First-principles data

With hybrid DFT (HSE06), we obtain for SrZrPbO5 (P-1) (on the lattice of CaZrPbO5) a theoretical E$_g$ of 2.97 eV. With hybrid DFT (HSE06), we obtain for trigonal ZrCr$_2$SiC$_4$ (P3m1, no. 156) (on the lattice of TiCr2SiC4) a theoretical E$_g$ of 0.00 eV. With DFT-PBEsol, we obtain for cubic LiZrPdGa (F$\bar{4}$3m, no. 216) a theoretical E$_g$ of 0.93 eV. With hybrid DFT (HSE06), we obtain for tetragonal Mg$_2$PdNi (P4/mmm, no. 123) a theoretical E$_g$ of 0.00 eV. With rMS-RPBEl, we obtain for NbRuSi (P4/nmm) a theoretical E$_g$ of 0.00 eV. Experimentally, NbRuSi (TiFeSi type, oI36, Ima2) has a band gap of 0 eV (a metal, no gap). With hybrid DFT (HSE06), we obtain for Ta5V (Cmmm) (+2.25% biaxial strain in the (010) plane, other dimensions held) a theoretical E$_g$ of 0.00 eV. With DFT (r2SCAN), we obtain for CoPtAl5 (Cm) a theoretical E$_g$ of 0.00 eV. With hybrid DFT (HSE06), we obtain for PtPdIn (C2/m) (+5.4% shear strain between [010] and [001]) a theoretical E$_g$ of 0.00 eV. With HSEsol, we obtain for rhombohedral Al$_5$N$_2$PAs$_2$ (R3m, no. 160) a theoretical E$_g$ of 0.00 eV. Calculations on cubic Ba$_2$ZnSeO$_6$ (Fm$\bar{3}$m, no. 225) (-1.2% biaxial strain in the (001) plane) with DFT-PBEsol yield a theoretical E$_g$ of 0.00 eV. With v2-sregTM, we obtain for orthorhombic Ba$_2$SrS$_3$ (Immm, no. 71) a theoretical E$_g$ of 2.32 eV. With WC, we obtain for cubic Pb$_2$AlTaO$_6$ (Fm$\bar{3}$m, no. 225) (-2% biaxial strain in the (001) plane) a theoretical E$_g$ of 2.44 eV.